First-principles data

zinc telluride (ZnTe), Re-on-Zn substitution | HSE06 hybrid DFT (remark: spin-orbit coupling matters here, and is left out; less sure for a partly filled d or f shell) | ε(+1/0) − E_v: 0.97 eV | donor ionization energy (+1/0): 1.36 eV
gaseous Ga(NMe2)2, name: bis(dimethylamido)gallium | r²SCAN-D4//ωB97X-D3(BJ) (remark: not checked against measurements) | vertical IP: 6.90 eV | adiabatic IE: 6.33 eV | electron affinity (vertical): 1.01 eV | adiabatic EA: 1.56 eV | E(neutral) − E(anion) at the anion's equilibrium geometry: 1.74 eV
adsorbate-free Mo(110) surface, ordered monolayer of the thiol C8H18S (R-SH → RS* + ½ H2, R = octyl), 4.77 molecules per nm², 1 per cell | optB88-vdW on rev-vdW-DF2 geometries (remark: not checked against measurements; noisy by about 0.05 eV) | work function of the bare surface: 4.84 eV
Si–O bond scission by the F⁻ ion in water for the SiH(OSiH₃)₂–OSiH₃ cluster model of hydrogen silsesquioxane (HSQ), 3 further explicit waters, etchant at 1 mol/L, associative path | PBE0-D3(BJ)/SMD//B3LYP-D4 (remark: this method missed its lab check) | ΔG‡ at 25 °C (maximum rise in G from the reactants or any prior minimum): 71.3 kJ mol⁻¹ | base-10 logarithm of the per-bond Eyring rate in s⁻¹ at 25 °C and an etchant concentration of 1 mol L⁻¹: 0.3
hydroxylated m-HfO₂(1̄11) with 2.3 terminal and 2.3 bridging OH groups per nm², reaction OH* + CF3COOH → O2CCF3* + H2O (surface group's replacement), 1.31 nm² cell | r²SCAN+rVV10 (remark: not checked against measurements) | reaction energy with both reactants and products at infinite separation: -0.94 eV | energy of the separated products relative to the separated reactants, at the best site found: -1.24 eV | E(adsorbed products) − E(separated reactants), before desorption: -2.21 eV | product desorption energy: 1.27 eV
Σ93 (825)[11-2] symmetric tilt grain boundary in fcc Cu | r2SCAN meta-GGA | minimum Cu-Cu distance: 2.30 angstrom
reaction cyclo[C(CH2)CCCHCH]* → CH2C(C)CHCHC* on Sc/Si-terminated ScSi(010) (axes c < a < b) | r²SCAN+rVV10//rev-vdW-DF2 (remark: the same calculation in rev-vdW-DF2 missed its lab check) | activation energy (E_a) relative to the adsorbed reactant state: 1.11 eV
glassy InGaZnO₄, O atom (neighbours Ga at 2.05 Å (which has 6 O), Zn at 2.05 Å (5 O), Ga at 2.09 Å (4 O), In at 2.15 Å (5 O); 2.85 Å from the defect) at an O vacancy (charge 0; the missing O was bonded to 2 Ga and 1 Zn; nearest metals Ga at 1.6 Å, Zn at 1.6 Å, Ga at 1.7 Å, Zn at 3.1 Å and In at 3.3 Å), 1 eV broadening, energy scale calibrated to ZnO's measured peak | r²SCAN with a full core hole (remark: such values missed their lab check; a learned potential made the glass) | O K-edge onset energy (σ = 0.25 Mb): 531.50 eV | center of mass of the O K-edge XAS spectrum between 528 and 548 eV: 538.59 eV | O K-edge XAS peak position (1st of 4 peaks): 534.8 eV | O K-edge photoabsorption peak location (no. 2 of 4): 538.9 eV | photon energy at the 3rd of 4 O K-edge absorption maxima: 541.2 eV | O K-edge XAS peak position (4th of 4 peaks): 545.3 eV
hydroxylated α-Al2O3(0001), with 15.3 bridging OH per nm², surface O atom (bonded to 2 Al, and to Si of the adsorbate; 0.1 Å above the adsorbate-free surface's top heavy atom) beside the adsorbed product of the step O-H* + SiH2I2 → O-SiH2I* + HI, coverage 0.73 per nm² | r²SCAN ΔSCF on r²SCAN+rVV10 geometries (remark: its lab check passed, but had no case like this; the product may have lower forms) | O 1s core-electron binding energy (CEBE) from the adsorbate-free substrate's vacuum level on a scale anchored to one measured line: 535.34 eV | oxygen 1s core-electron binding energy shift (ΔCEBE) from the same level in the substrate: 1.10 eV | O 1s CLS in the initial-state approximation, relative to the substrate peak: 0.86 eV | relaxation contribution to the O 1s chemical shift with respect to the substrate peak: 0.24 eV
I-atom loss on electron ionization of gaseous MoI₄ (products: MoI₃⁺ + I + 2 e⁻) | ωB97M-V//ωB97X-D3(BJ) (remark: not checked against measurements; includes a large, rough spin-orbit shift) | thermochemical onset at 0 K: 10.51 eV
initially bare β-Si3N4(10-10), after replacing 6.0 N per nm² by 3 F each, reaction N(surface) + 3 HF(g) → 3 F(surface) + NH3(g), 1.32 nm² cell | RPBE//r²SCAN+rVV10 (remark: not checked against measurements; a rebuilt layer, which a real surface needn't reach) | mean reaction energy between zero coverage and this coverage: -4.68 eV | average reaction energy from 4.5 per nm² to this coverage: -2.57 eV
reaction Ni(CH3N(CH3)CH2C(CH3)O)(dmap)* → Ni(dmap)* + CH3N(CH3)CH2C(CH3)O* on Al/Ni-terminated NiAl(110), dmap: 1-dimethylamino-2-propoxide | harmonic transition-state theory on RPBE//rev-vdW-DF2 (remark: close to its periodic image, so may depend on the cell's size; no saddle was found on the path) | log10 k_fwd (s⁻¹) at 200 °C: 10.8 | log10 k_fwd (s⁻¹) at 300 °C: 11.4 | log10 k_fwd (s⁻¹) at 400 °C: 11.8 | 300 °C reverse rate constant per site at unit coverages, log10(k/s⁻¹): 7.3